Calculated properties

r2SCAN predicts that V_O–H complex near the a-HfO2/a-Al2O3 interface (a-Al2O3 side of interface 1, d = 0.9 Å) (remark: one site in one model; a lower structure may be missing; not checked against measurements) has an Eb (positive if bound) vs. interstitial H 4.6 Å into amorphous Al2O3, EF at mid-gap of amorphous HfO2 of 0.98 eV.